Computed values

- amorphous In-Ga-Zn oxide (In:Ga:Zn = 5:1:6), O atom (bonded to 1 In, 1 Ga and 2 Zn; 2.63 Å from the defect) at an O vacancy (charge 0; the missing O was bonded to 1 In, 1 Ga and 2 Zn; nearest metals Ga at 1.4 Å, Zn at 1.6 Å, Zn at 1.7 Å, In at 2.7 Å and Zn at 3.3 Å): HSE06 on r2SCAN geometries (remark: such values missed their lab check; a learned potential made the glass) ¹⁷O NMR quadrupolar coupling parameter C_Q -2.73 MHz
- a-InZnO (In:Zn = 1:2), O atom (bonded to 2 In and 2 Zn; 2.77 Å from the defect) at an O vacancy (charge +2; the missing O was bonded to 2 In and 2 Zn; nearest metals Zn at 2.2 Å, In at 2.5 Å, Zn at 2.6 Å, In at 2.6 Å and Zn at 3.3 Å): HSE06 on r2SCAN geometries (remark: such values missed their lab check; a learned potential made the glass) ¹⁷O NMR quadrupolar coupling parameter C_Q -2.11 MHz
- amorphous In-Ga oxide (In:Ga = 1:5), O atom (bonded to 1 In and 3 Ga; to 1 In and 2 Ga without the defect; 2.65 Å from the defect) at an O vacancy holding one H (charge -1; as H on metal; the missing O was bonded to 4 Ga; nearest metals Ga at 1.4 Å, Ga at 1.8 Å, Ga at 2.3 Å, Ga at 2.5 Å and Ga at 3.3 Å): LAK on r2SCAN geometries (remark: such values missed their lab check; a learned potential made the glass; it may ionize in a larger cell; metals trap two of the electrons, and in HSE06 such forms are almost never as stable as charge +1) ¹⁷O NMR quadrupolar coupling parameter C_Q 2.96 MHz
- amorphous multicomponent oxide with In, Ga and Zn cations in a mole ratio of 3:2:1, O atom (bonded to 3 In; to 4 In without the defect; 2.34 Å from the defect) at an O vacancy holding one H (charge -1; as H on metal; the missing O was bonded to 2 In, 1 Ga and 1 Zn; nearest metals Zn at 1.8 Å, Ga at 2.0 Å, In at 2.2 Å, In at 2.6 Å and In at 3.3 Å): r²SCAN (remark: such values missed their lab check; a learned potential made the glass; it may ionize in a larger cell; metals trap two of the electrons, and in HSE06 such forms are almost never as stable as charge +1; includes a lasting rearrangement of the glass) ¹⁷O NMR quadrupolar coupling parameter C_Q 4.78 MHz, electric-field-gradient (EFG) asymmetry η 0.41
- a-InGaO (In:Ga = 2:1), O atom (of a hydroxyl; neighbours In at 2.12 Å (which has 6 O), In at 2.17 Å (6 O), In at 2.34 Å (6 O); H at 0.998 Å; 1.0 Å from the defect) at interstitial H (charge +1; as a hydroxyl; nearest metals In at 2.4 Å, In at 2.4 Å, In at 2.7 Å, Ga at 2.7 Å and Ga at 2.9 Å): HSE06 on r2SCAN geometries (remark: such values missed their lab check; a learned potential made the glass) ¹⁷O NMR quadrupolar coupling parameter C_Q -4.06 MHz, electric-field-gradient (EFG) asymmetry η 0.56
- a-GaZnO (Ga:Zn = 1:1), O atom (bonded to 1 Ga and 3 Zn; 3.17 Å from the defect) at an O vacancy holding two H (charge 0; as two H on metals; the missing O was bonded to 1 Ga and 2 Zn; nearest metals Ga at 1.8 Å, Zn at 2.0 Å, Zn at 2.1 Å, Zn at 2.8 Å and Zn at 3.7 Å): r²SCAN (remark: such values missed their lab check; a learned potential made the glass) ¹⁷O NMR quadrupolar coupling parameter C_Q -2.69 MHz, electric-field-gradient (EFG) asymmetry η 0.70
- a-GaZnO (Ga:Zn = 2:1), O atom (bonded to 1 Ga and 2 Zn; 2.99 Å from the defect) at an O vacancy holding one H (charge +1; as H on metal; the missing O was bonded to 2 Ga and 1 Zn; nearest metals Ga at 1.7 Å, Zn at 1.8 Å, Ga at 3.0 Å, Zn at 3.3 Å and Ga at 3.5 Å): LAK on r2SCAN geometries (remark: such values missed their lab check; a learned potential made the glass) ¹⁷O NMR quadrupolar coupling parameter C_Q 4.86 MHz
- amorphous multicomponent oxide with In, Ga and Zn cations in a mole ratio of 1:1:4, O atom (of a hydroxyl; neighbours Ga at 1.92 Å (which has 5 O), Zn at 2.00 Å (4 O), In at 2.35 Å (6 O); H at 1.008 Å; 1.01 Å from the defect) at interstitial H (charge +1; as a hydroxyl; nearest metals Zn at 2.4 Å, Ga at 2.4 Å, Zn at 2.6 Å, In at 2.7 Å and Ga at 2.8 Å): r²SCAN (remark: such values missed their lab check; a learned potential made the glass; includes a lasting rearrangement of the glass; the sign means little, as η is near 1) ¹⁷O NMR quadrupolar coupling parameter C_Q -4.00 MHz, electric-field-gradient (EFG) asymmetry η 0.96
- a-GaZnO (Ga:Zn = 5:1), O atom (neighbours Ga at 1.91 Å (which has 4 O), Ga at 1.93 Å (4 O), Ga at 2.00 Å (4 O); 2.1 Å from the defect) at an O vacancy (charge +2; the missing O was bonded to 3 Ga; nearest metals Ga at 1.9 Å, Ga at 2.8 Å, Ga at 2.9 Å, Ga at 3.1 Å and Ga at 3.6 Å): r²SCAN (remark: such values missed their lab check; a learned potential made the glass; includes a lasting rearrangement of the glass) ¹⁷O NMR quadrupolar coupling parameter C_Q 7.40 MHz, electric-field-gradient (EFG) asymmetry η 0.20
- amorphous form of Ga2O3, O atom (bonded to 3 Ga at 1.85 to 1.88 Å) (the higher in coupling of 2 such), defect-free, quenched sample 8: r²SCAN (remark: such values missed their lab check; a learned potential made the glass) ¹⁷O NMR quadrupolar coupling parameter C_Q 5.40 MHz, electric-field-gradient (EFG) asymmetry η 0.26
- amorphous multicomponent oxide with In, Ga and Zn cations in a mole ratio of 1:4:1, O atom (bonded to 2 Ga and 1 Zn; 3.97 Å from the defect) at interstitial H (charge +1; as a hydroxyl; nearest metals Ga at 2.3 Å, Zn at 2.4 Å, Zn at 2.4 Å, Ga at 2.7 Å and Ga at 3.0 Å): HSE06 on r2SCAN geometries (remark: such values missed their lab check; a learned potential made the glass; the sign means little, as η is near 1) ¹⁷O NMR quadrupolar coupling parameter C_Q 3.65 MHz
- a-InZnO (In:Zn = 2:1), O atom (bonded to 3 In and 1 Zn; 3.02 Å from the defect) at interstitial H (charge -1; as a hydroxyl; nearest metals Zn at 2.5 Å, Zn at 2.6 Å, Zn at 2.6 Å, In at 2.7 Å and In at 2.8 Å): r²SCAN (remark: such values missed their lab check; a learned potential made the glass; it may ionize in a larger cell; metals trap two of the electrons, and in HSE06 such forms are almost never as stable as charge +1) ¹⁷O NMR quadrupolar coupling parameter C_Q 2.75 MHz, electric-field-gradient (EFG) asymmetry η 0.06